ωB97M-V//ωB97X-D3(BJ) predicts that the gas-phase dissociative electron attachment e⁻ + GaBr2 → GaBr + Br⁻ (remark: not checked against measurements) has a thermochemical reaction threshold ΔE(0 K) of -1.80 eV. LAK + defect scattering theory gives a ruthenium dopant on an aluminum site in Al3Ti (titanium trialuminide) (I4/mmm, no. 139) (Al(4d) site in the D0_22 phase) (remark: not checked against measurements) a Tr(Δρ0)/(3c) (c → 0) of 45.6 μΩ cm per at.%. PBE0-D3(BJ)/SMD//B3LYP-D4 with no outer waters predicts that the aqueous conversion of [CuBr(H2O)4]⁺ (square pyramidal, doublet) to [CuBr(H2O)3]⁺ (square planar, doublet) (liquid water as the balancing species) (remark: not checked against measurements) has a standard free energy change ΔG° at 25 °C of 13.7 kJ/mol. ωB97M-V with measured sublimation enthalpies predicts that Rh deposition via Rh(CH2CHCH2)3(g) + 27/8 (CH3)3CNH2(g) → Rh(s) + 21/4 CH3CH2CH3(g) + 27/8 CH2CNH(g) (remark: this method missed its lab check) has an enthalpy of reaction at 298 K of 1.72 eV. DFT-r2SCAN predicts that W-substituted beta-Ga2O3 (C2/m, Ga-site fraction 2.5%, dopant concentration 9.5×10²⁰ cm⁻³) (r2SCAN cell dimensions of the dopant-free crystal, periodic neutral dopants on 6-coordinate sites with O ligands, spin-orbit effects excluded) (remark: not checked against measurements; dopant states pin the Fermi level, so the carrier count is an estimate) has a Fermi level position above the conduction band edge of the undoped host in the rigid-band approximation (RBA) at the same electron count of 0.419 eV and a Fermi-level density of states N(EF) for the same number of electrons in rigid host bands of 7.6e+20 per eV per cm³. PBEsol on HSE06 geometries predicts that a substitutional boron atom paired with a lattice vacancy in diamond cubic silicon (Fd-3m, no. 227) (charge 0, spin 1/2, about Cs symmetry, nucleus: B with 3 Si at 2.03 to 2.04 Å, part of the defect, 4.37 Å from the atom with the most spin) has an a_iso(¹¹B) of 1.99 MHz, an axial part b of the boron-11 hyperfine tensor (where A∥ = a + 2b) of 1.18 MHz, a nuclear quadrupole coupling constant of ¹¹B of 3.51 MHz and a net spin within the atom's Voronoi cell of 0.017 electrons. detailed balance with unit sticking on rev-vdW-DF2 predicts that C2H6(ads) on Al-terminated CuAl2(001), θ phase (remark: this method missed its lab check on binding energies) has a log₁₀ of the desorption rate coefficient in s⁻¹ at 200 °C of 11.8, a log₁₀ of the desorption rate coefficient in s⁻¹ at 300 °C of 12.0 and a log₁₀ of the desorption rate coefficient in s⁻¹ at 400 °C of 12.1. DFT-HSE06 predicts that interstitial H in amorphous In-Ga-Zn oxide (In:Ga:Zn = 2:1:2) (remark: a learned potential made the glass; not checked against measurements) has an inter-site standard deviation of the lowest single-step proton migration barrier between O atoms, charge +1 of 0.27 eV. DFT-r2SCAN predicts that a Zn atom (bonded to 4 O; 3.82 Å from the defect) at an O vacancy (charge +2; the missing O was bonded to 2 In and 1 Zn; nearest metals Zn at 2.8 Å, In at 2.9 Å, Zn at 3.2 Å, In at 3.3 Å and Ga at 3.6 Å) in InGaZnO4 (amorphous, low density, 5.53 g/cm³) (remark: such values missed their lab check; a learned potential made the glass) has a ⁶⁷Zn quadrupolar coupling constant C_Q of 32.0 MHz and an EFG asymmetry parameter η of 0.50. ωB97M-V/SMD//B3LYP-D4 gives the reaction Br2 + SiH2(SiH3)2 → SiH3Br + SiH2Br(SiH3) in aqueous solution (undissociated species, c = 1 mol/L, pure H2O as implicit solvent only) (remark: checked against only a few measurements) a Gibbs free energy change for the reaction at 25 °C of -273.4 kJ/mol and a reaction energy (electronic, no ZPE or thermal corrections) of -274.1 kJ/mol. LAK on r²SCAN geometries gives an O atom (bonded to 2 In and 1 Ga; 3.17 Å from the defect) at interstitial H (charge +1; as a hydroxyl; nearest metals In at 2.6 Å, Ga at 2.8 Å, In at 2.8 Å, Ga at 3.0 Å and Ga at 3.0 Å) in amorphous In-Ga oxide (In:Ga = 1:1) (remark: such values missed their lab check; a learned potential made the glass) a C_Q (e²qQ/h) of ¹⁷O of 3.79 MHz. DFT-HSE06 gives a Ge vacancy near the interface of coherently strained Si0.75Ge0.25 on a Si(001) substrate (Si0.75Ge0.25 side of interface 1, d = 7.6 Å, NN = 2 Ge + 2 Si) (remark: one site in one model; this method missed its lab check) a U_eff = E(q+1) + E(q−1) − 2E(q) at q = +1 of 0.08 eV and a U_eff = E(q+1) + E(q−1) − 2E(q) at q = 0 of 0.58 eV. r²SCAN+rVV10 predicts that one CH4 molecule in amorphous SiO2 of ordinary density, built by bond switching (at one cell's lowest site, centred 3.34 Å from the nearest atom of the undisturbed glass, closest contact H to O 2.93 Å) (remark: not checked against measurements; the glass is a bond-switching model) has a solution energy (relative to the free gas, negative if bound) of -0.30 eV and a zero-point correction to the dissolution energy of 0.03 eV. transition-state theory on r²SCAN+rVV10 gives the reaction Mo(CO)6 → Mo(CO)5* + CO at a full inhibitor layer of CF3COOH (bound by CF3COOH + NH2* → C2O2F3* + NH3; 3.4 per nm²) on a-Si3N4 surface bearing 4.3 NH2 groups and 4.3 NH groups per nm² (10 Pa gas pressure, 1.16 nm² cell) (remark: not checked against measurements; from a constrained structure, not a true saddle; its edge-sharing tetrahedra may be unusually reactive; one patch of a glass that a learned potential made; the slab has a lower form; with estimated vibrations) a log10 of the forward prefactor in s⁻¹ at 250 °C, with the adsorbed state as the initial state of 12.2 and a log10[k(250 °C)/s⁻¹] for the adsorbed precursor state reacting of -6.0. r²SCAN + spin-orbit coupling + Boltzmann transport with a constant mean free path gives YRhGe (Pnma) (r2SCAN structure, axes b < a < c) (remark: the same calculation in r2SCAN missed its lab check) an ordinary RH (B ∥ a, B → 0, 295 K) of 3.16 ×10⁻¹⁰ m³/C, a normal Hall coefficient at 295 K (low field along b, negative for n-type conduction) of 2.48 ×10⁻¹⁰ m³/C, a RH (ordinary, B → 0, B ∥ c, T = 295 K, negative if electron-like) of -4.33 ×10⁻¹⁰ m³/C and a direction-averaged ordinary low-field Hall coefficient RH at 295 K (negative for electrons) of 0.437 ×10⁻¹⁰ m³/C. LAK + Landauer transport predicts that the hcp Ru(0001) / 1 atomic plane of bcc Mo(110) / hcp Ru(0001) junction (lowest layer named first, shared in-plane supercell holding 15:14:15 surface cells, peak strain 1.8%, angle between close-packed rows across the lower interface 11°, across the upper 11°) (remark: the same calculation in r2SCAN missed its lab check on sharp joins of pure metals; an idealized interface; a layer is distorted or partly rebuilt) has a RA product of 0.481 fΩ m², a ⟨R⟩, average electron reflection probability of 44.7 % and an area-normalised Landauer conductance, G/A of 0.9295 ×10¹⁵ S/m². rev-vdW-DF2 gives SiClF3 adsorbed on Si-terminated PtSi(011) (axes b < a < c) (remark: this method missed its lab check on binding energies) a harmonic Gibbs free energy of adsorption at 10 Pa and 200 °C of 0.89 eV, a harmonic Gibbs free energy of adsorption at 10 Pa and 300 °C of 1.12 eV and a harmonic Gibbs free energy of adsorption at 10 Pa and 400 °C of 1.34 eV. RPBE on rescaled r²SCAN geometries predicts that a neutral Sc vacancy in Al3Sc (Pm-3m) (removed Sc referred to the pure element) (remark: not checked against measurements) has a defect formation energy of 2.18 eV. RPBE ΔSCF on r²SCAN+rVV10 geometries gives a Si atom (in C3H9Si; bonded to 3 C, and to 3 Mo of the surface) of reacted SiMe3Cl (split into C3H9Si (on Mo) and Cl (on Mo)) on adsorbate-free Mo(110) (surface coverage 0.89 nm⁻²) (remark: not checked against measurements; other products may be lower) a Si 2p3/2 XPS chemical shift vs. Si bonded to 3 C and Cl in TMCS vapor with the work function of the adsorbate-free surface added of -2.51 eV. r²SCAN ΔSCF on r²SCAN+rVV10 geometries predicts that a Cl atom (in Cl2Si; bonded to Si, and to Ru of the surface) of reacted SiCl4 (split into Cl2Si (on O and Ru) and 2 × Cl (on Ru)) on Ru(0001), with a quarter layer of O in hcp hollows (2×2) (coverage 0.99 per nm²) (remark: its lab check passed, but had no case like this; other products may be lower) has a BE(Cl 2p3/2) relative to the Fermi edge with single-line experimental calibration of 198.77 eV. r²SCAN+rVV10 predicts that wurtzite AlN with Mg on 25% of the cation sites and Ti on 25% of the cation sites (stress-free, one quasi-random Al24Mg12Ti12N48 cell) has a mean atomic charge of Al from Bader analysis of 2.50 e, a mean atomic charge of Mg from Bader analysis of 1.70 e, a mean atomic charge of Ti from Bader analysis of 2.03 e and a mean atomic charge of N from Bader analysis of -2.18 e. r²SCAN+rVV10 predicts that the reaction N-H* + Hf(OiPr)4 → N-Hf(OiPr)3* + iPrOH (Hf(OiPr)4 = tetraisopropoxohafnium) on AlN(0001), with NH2 on three in four of the top Al atoms and NH3 on the rest (1.00 nm² cell) (remark: this method missed its lab check on barriers; a lower path may exist; crowded by its periodic images; the polar slab has an unscreened field) has an activation barrier relative to the adsorbed state of 0.93 eV and a TS energy relative to separated reactants of -0.48 eV. ωB97M-V//ωB97X-D3(BJ) gives gaseous SiMeEt (name: ethyl(methyl)silicon) a Si 3p character of the excess-electron orbital in the relaxed anion of 92 %, a H 1s character of the excess-electron orbital in the relaxed anion of 6 % and a root-mean-square orbital radius r_rms of the excess electron (relaxed anion) of 2.1 Å. LAK gives oxygen interstitial in an amorphous ZrO2 capacitor stack with TiN(001) electrodes and 5.2 additional O atoms per nm² (1.9 Å from the outermost atomic plane of the electrode at interface 1, 8.6×10¹³ cm⁻²) (remark: one site in one model) a defect-to-electrode electron transfer (Bader charge analysis) of -0.94 and a net Bader charge of the O atom of -1.24 e.